{"formula": "Lu₂Zr₂S₇", "sg": "Fd-3m", "xc": "PBEsol", "remark": "doubtful: the gap is so narrow that the bands may be inverted", "hole mass (harmonic mean over directions) [m_e]": 0.242}
{"formula": "ordered Ga₀.₇₅Al₀.₂₅P", "sg": "R3m", "case": "-0.8% uniaxial strain along [0001]", "xc": "HSEsol", "computed smallest direct gap [eV]": 2.470}
{"formula": "ordered IrAl₀.₅Ga₀.₅", "sg": "Fm-3m", "xc": "PET-OMat-S (machine-learned potential)", "volume [Å³/atom]": 14}
{"formula": "MgGe₂I₆", "sg": "C2/m", "xc": "SCAN+rVV10", "energy of formation [eV/atom]": -0.8}
{"formula": "ordered MoS₀.₅Te₁.₅", "sg": "P-3m1", "xc": "BEEF-vdW", "remark": "without LO-TO splitting", "top optical phonon [cm-1]": 385}
{"formula": "MnAl", "sg": "Pm-3m", "case": "+1.6% biaxial strain in the (110) plane", "xc": "r2SCAN", "remark": "without LO-TO splitting", "top optical phonon [cm-1]": 310}
{"formula": "Cd2MnI2Cl4", "sg": "C2/m", "xc": "optPBE-vdW", "computed band gap [eV]": 1.7}
{"formula": "Ba₃CaFe₂O₉", "sg": "P-3m1", "xc": "PBEsol", "remark": "not the ground state", "elastic constant C44 [GPa]": 76.17, "highest zone-centre vibration of the computed cell [cm⁻¹]": 745.6, "largest spin moment on one atom [μB]": 2.163, "Poisson's ratio (Hill average)": 0.249, "longitudinal speed of sound in a polycrystal [km/s]": 6.027, "transverse speed of sound in a polycrystal [km/s]": 3.483}
{"formula": "HfZr₂B₆", "sg": "P6/mmm", "xc": "MACE-MPA-0 (machine-learned potential)", "elastic constant C44 [GPa]": 250.7, "Poisson's ratio (Hill average)": 0.163, "longitudinal speed of sound in a polycrystal [km/s]": 8.483, "transverse speed of sound in a polycrystal [km/s]": 5.383, "elastic Debye temperature [K]": 810.3}
{"formula": "zinc sulfide (ZnS)", "sg": "P6₃mc", "case": "+1% uniaxial strain along [1-100], other dimensions held", "xc": "PBEsol", "lowest optical phonon at the zone centre (negative if imaginary) [cm⁻¹]": 17.57}
{"formula": "chalcopyrite silver aluminum sulfide", "case": "-2% uniaxial strain along [001]", "xc": "r2SCAN", "static permittivity": 8}
{"formula": "chalcostibite CuSbS2", "sg": "Pnma", "case": "+2.4% uniaxial strain along [100]", "xc": "PET-OMat-S (machine-learned potential)", "energy relative to the unstrained cell [meV/atom]": 2.995, "uniaxial stress, positive in tension [GPa]": 1.893}